gas-phase dissociative ionization e⁻ + EtCHO → CH2CHO⁺ (rearranged) + CH3 + 2 e⁻, parent molecule: propanal; PBE0-D3(BJ)//ωB97X-D3(BJ); minimum energy thermochemically required for the reaction at 0 K: 12.62 eV
gas-phase dissociative electron attachment e⁻ + ZnHEt → ZnEt + H⁻; PBE0-D3(BJ)//ωB97X-D3(BJ) (remark: not checked against measurements); minimum energy thermochemically required for the reaction at 0 K: 2.57 eV
gas-phase dissociative ionization e⁻ + SnMe4 → SnMe3 + CH3⁺ + 2 e⁻; r²SCAN-D4//ωB97X-D3(BJ) (remark: not checked against measurements); minimum energy thermochemically required for the reaction at 0 K: 12.85 eV
the gas-phase dissociative electron attachment e⁻ + Mo(OH)2 → Mo(OH)⁻ + OH; ωB97M-V//ωB97X-D3(BJ) (remark: not checked against measurements); minimum energy thermochemically required for the reaction at 0 K: 3.53 eV
the gas-phase dissociative electron attachment e⁻ + CFClI → CFCl + I⁻; ωB97M-V//ωB97X-D3(BJ) (remark: not checked against measurements); minimum energy thermochemically required for the reaction at 0 K: -1.82 eV
MoClBr2⁻ formation by electron attachment to gas-phase MoClBr3 with loss of a neutral bromine atom; B2GP-PLYP-D3(BJ)//ωB97X-D3(BJ) (remark: not checked against measurements); minimum energy thermochemically required for the reaction at 0 K: 0.51 eV
the gas-phase dissociative electron attachment e⁻ + MoOS2 → MoOS + S⁻; r²SCAN-D4//ωB97X-D3(BJ) (remark: not checked against measurements); minimum energy thermochemically required for the reaction at 0 K: 2.24 eV
gas-phase dissociative ionization e⁻ + PH2Ph → PH2⁺ + Ph + 2 e⁻; B2GP-PLYP-D3(BJ)//ωB97X-D3(BJ) (remark: not checked against measurements); minimum energy thermochemically required for the reaction at 0 K: 13.29 eV
dissociative ionization of gas-phase ReO3Br by electron impact to give ReO3⁺ + Br + 2e⁻; B2GP-PLYP-D3(BJ)//ωB97X-D3(BJ) (remark: not checked against measurements); minimum energy thermochemically required for the reaction at 0 K: 14.04 eV
gas-phase dissociative ionization e⁻ + SiCl2(NHtBu) → SiCl2 + NHtBu⁺ (rearranged) + 2 e⁻; ωB97M-V//ωB97X-D3(BJ) (remark: not checked against measurements); minimum energy thermochemically required for the reaction at 0 K: 7.32 eV
the gas-phase dissociative ionization e⁻ + C5F12 → CF3CFCF2CF2CF3 + F⁺ + 2 e⁻, parent molecule: perfluoropentane; ωB97M-V//ωB97X-D3(BJ); minimum energy thermochemically required for the reaction at 0 K: 22.34 eV
AsOCl2⁻ formation by electron attachment to gas-phase AsOCl3 with loss of a neutral chlorine atom; r²SCAN-D4//ωB97X-D3(BJ) (remark: not checked against measurements); minimum energy thermochemically required for the reaction at 0 K: -1.33 eV
polar dissociation of an isolated Si2HCl5 molecule to SiHCl2SiCl2⁺ and Cl⁻ by electron impact, parent molecule: pentachlorodisilane; CCSD(T)//ωB97X-D3(BJ) (remark: not checked against measurements); minimum energy thermochemically required for the reaction at 0 K: 8.55 eV
gas-phase dissociative ionization e⁻ + tBuNHNH2 → CH3C(CH2)(CH3)NHNH2⁺ (rearranged) + H + 2 e⁻, parent molecule: tert-butylhydrazine; CCSD(T)//ωB97X-D3(BJ); minimum energy thermochemically required for the reaction at 0 K: 9.10 eV
the gas-phase dissociative ionization e⁻ + SnCl2(NMe2) → SnCl(NMe2)⁺ + Cl + 2 e⁻; ωB97M-V//ωB97X-D3(BJ) (remark: not checked against measurements; a structure keeps a stray imaginary mode); minimum energy thermochemically required for the reaction at 0 K: 10.07 eV
fragmentation of gaseous AlCl2(NiPr2) into AlCl2 and NiPr2⁻ upon electron capture; B2GP-PLYP-D3(BJ)//ωB97X-D3(BJ) (remark: not checked against measurements); minimum energy thermochemically required for the reaction at 0 K: 3.23 eV